Calculated properties

According to TASK, a Ga vacancy near the interface of SiO2 on the polar faces of Al0.25Ga0.75N (5.8 Å into the Al0.25Ga0.75N from interface 1, the metal face, (0001), of Al0.25Ga0.75N against SiO2, site bonded to 4 N) (remark: one site in one model; the defect moves or rebonds away from this site; includes a wider rearrangement of the stack; not converged with the cell's size; an unsure charge correction; the same calculation in HSE06 missed its lab check) has a U_eff = E(q+1) + E(q−1) − 2E(q) at q = +3 of 1.47 eV.

At the hybrid DFT (HSE06) level, C_i defect near the interface of nitrided SiO2 on the (11-20) face of 4H-SiC (0.9 Å into the 4H-SiC from interface 2, bonded to 1 O at charge +2, bonded to 1 N + 3 Si at charge -2) (remark: one site in one model; not converged with the cell's size; its depth differs with its charge; this method missed its lab check) shows a U_eff = E(q+1) + E(q−1) − 2E(q) at q = +1 of 0.60 eV.